{"compound": "a-SiO2 with an OH site density of 4.1 sites/nm²", "system": "reaction Mo(CO)6 → Mo(CO)5* + CO at a full inhibitor layer of trimethoxy(propyl)silane (bound by Si(nPr)(OMe)3 + H* → SiC5H13O2* + CH4O; 2.8 per nm²), less one molecule per cell,, 1.45 nm² cell, gas at 10 Pa", "method": "transition-state theory on ωB97M-V//r2SCAN+rVV10", "remark": "not checked against measurements; one patch of a glass that a learned potential made; the slab has a lower form; with estimated vibrations", "common logarithm of the net per-site reaction rate in s⁻¹ at 150 °C, competition from other reactions ignored": -6.3, "common logarithm of the net per-site reaction rate in s⁻¹ at 250 °C, competition from other reactions ignored": -5.3, "common logarithm of the net per-site reaction rate in s⁻¹ at 350 °C, competition from other reactions ignored": -4.5}
{"compound": "amorphous Si3N4, surface groups: 4.3 NH2/nm² + 4.3 NH/nm²", "system": "reaction [C5H8O2]H* + RuO4 → [C5H8O2]ORuO2(OH)* at a full inhibitor layer of pivalic acid (bound by tBuCOOH + NH2* → C5H9O2* + NH3; 3.4 per nm²), 1.16 nm² cell, gas at 10 Pa", "method": "transition-state theory on HSE06-D3(BJ)//r2SCAN+rVV10", "remark": "not checked against measurements; an unconfirmed saddle; its edge-sharing tetrahedra may be unusually reactive; its electronic state is in doubt; one patch of a glass that a learned potential made; the slab has a lower form; with estimated vibrations", "common logarithm of the net per-site reaction rate in s⁻¹ at 150 °C, competition from other reactions ignored": -8.7, "common logarithm of the net per-site reaction rate in s⁻¹ at 250 °C, competition from other reactions ignored": -6.9, "common logarithm of the net per-site reaction rate in s⁻¹ at 350 °C, competition from other reactions ignored": -5.7}